PBE predicts that K2Au8SnGe3 (Fmm2, no. 42) (remark: doubtful: the cell and its end members may not have kept one structure) has a mixing enthalpy with respect to I4/mcm KAu4Sn2 and I4/mcm KAu4Ge2 of 4.203 meV atom⁻¹.

PET-OMAD-S (machine-learned potential) predicts that KAu4SnGe (Ima2) (remark: doubtful: the cell and its end members may not have kept one structure) has a mixing enthalpy with respect to I4/mcm KAu4Sn2 and I4/mcm KAu4Ge2 of 4.180 meV atom⁻¹.